Calculated properties

- clean (110) surface of tungsten in comparison with amorphous SiO2 bearing 4.1 OH per square nanometer, initial uptake of (cyclopentadienyl)tris(dimethylamido)hafnium after the inhibitor butyl(dimethylamino)dimethylsilane (100 Pa; a full layer wherever it stays), p_precursor = 10 Pa: transition-state theory on r2SCAN+rVV10 (no better than guessing on published processes) (remark: this method missed its lab check on sticking probabilities; first steps on ideal surfaces, not a film's selectivity; one patch of a glass that a learned potential made; the slab has a lower form; this approach missed its lab check on selectivity; uptake on SiO2 is rough; uptake on W(110) is rough) log10 of the uptake rate on W(110) over that on SiO2 (150 °C) -6.0, log10 of the uptake rate on W(110) over that on SiO2 (250 °C) -5.4, log10 of the uptake rate on W(110) over that on SiO2 (350 °C) -4.9
- La2RhSi3 (P6/mmm), r2SCAN structure: HSE06 + Boltzmann transport with a constant relaxation time (remark: the same calculation in r2SCAN missed its lab check on Hall coefficients for a constant mean free path) ordinary weak-field Hall coefficient at 295 K (negative if electron-like) (field along a) 0.434 ×10⁻¹⁰ m³/C, ordinary weak-field Hall coefficient at 295 K (negative if electron-like) (field along c) 37.4 ×10⁻¹⁰ m³/C, ordinary weak-field Hall coefficient at 295 K (negative if electron-like) (averaged over directions) 12.8 ×10⁻¹⁰ m³/C
- RuAl (Pm-3m), interstitial P, under 1 bar of P2, if no compound forms: r2SCAN+rVV10 on rescaled r2SCAN geometries (remark: not checked against measurements) log10 of the solubility in P atoms per host atom (100 °C) -28.9, log10 of the solubility in P atoms per host atom (400 °C) -18.3, log10 of the solubility in P atoms per host atom (800 °C) -13.3
- amorphous 2:2:1 indium-gallium-zinc oxide, O atom (bonded to 1 In, 1 Ga and 1 Zn at 1.79 to 2.08 Å), sample 1, generated by quenching, no defect introduced: DFT (r2SCAN) (remark: such values missed their lab check; a learned potential made the glass) quadrupole coupling C_Q of ¹⁷O 5.23 MHz, field-gradient asymmetry η 0.65